Computed values

HSE06 on r2SCAN geometries run on am-InGaZnO4, Ga atom (neighbours O at 1.84, 1.85, 1.88 and 1.89 Å; nearest metal Ga at 3.06 Å; 2.32 Å from the defect) at interstitial H (charge 0; as H on metal; nearest metals Zn at 2.0 Å, Ga at 2.3 Å, Ga at 2.5 Å, Zn at 2.6 Å and Zn at 2.7 Å) (remark: a learned potential made the glass; the structure isn't a minimum in HSE06; this form is never the stable one in HSE06) finished: s contribution to the local spin moment in the PAW sphere = -0.004 electrons, p-projected spin density integrated over the atomic PAW sphere = -0.005 electrons, d contribution to the atomic spin moment inside the PAW sphere = 0.001 electrons